Calculated properties

Crystal & Space group & Case & Functional & Remark & Result \\
\hline
monoclinic ordered Si₁.₅Ge₁.₅N₄ & #5 & - & r2SCAN+rVV10 & doubtful: it includes the strain energy of another functional's geometry & ΔE_mix vs. I4̄3d Ge₃N₄ and I4̄3d Si₃N₄ 2.262 meV/atom \\
trigonal scandium oxide Sc₂O₃ & #164 & N(O) (6-fold site), 16.7% N doping & GGA-PBEsol & doubtful & largest local magnetic moment (spin contribution) 0.657 μ_B \\
Hf5CP3N & Cm & - & LAK & - & electronic density of states near the Fermi level (within about 0.4 eV) 0.310 states/eV per atom \\
monoclinic barium strontium indium oxide BaSrIn₂O₅ & #9 & Pb(Ba), substituted fraction x = 1/4 & HSE & - & calculated largest energy gap near the Fermi level 2.494 eV; calculated E_LUMO − E_HOMO 2.494 eV \\